crystal & system & theory & remark & defect level (+2/+1) above E_V of 4H-SiC [eV] & ε(+2/+1) relative to the conduction band minimum of 4H-SiC, measured downward [eV] & (+2/+1) charge transition level above the VBM of amorphous SiO2 [eV] & depth of the (+2/+1) defect level below the conduction band edge of amorphous SiO2 [eV] & defect level (+1/0) above E_V of 4H-SiC [eV] & ε(+1/0) relative to the conduction band minimum of 4H-SiC, measured downward [eV] \\
\hline
extra carbon atom in an interstitial position near the SiO2/SiC(1-100) boundary (4H polytype) & 0.9 Å into the 4H-SiC from interface 1, bonded to 3 C at charge +2, bonded to 3 C + 1 Si at charge -2 & HSE06 hybrid DFT & one site in one model; includes a wider rearrangement of the stack; the defect moves or rebonds away from this site; this method missed its lab check & 0.54 & 2.59 & 2.69 & 4.78 & 1.58 & 1.55 \\